[r2SCAN on HSE06 geometries] bixbyite indium sesquioxide, point defect Al_In, charge +1, spin 1/2, on the In site with 6 O at a mean 2.19 Å, about C2 symmetry, nucleus: In with 6 O at 2.17 to 2.25 Å, 4.84 Å from the atom with the most spin, mean of 2 alike: ¹¹⁵In nuclear quadrupole coupling constant = 151 MHz, N↑ − N↓ in the atom's Voronoi cell = 0.000 electrons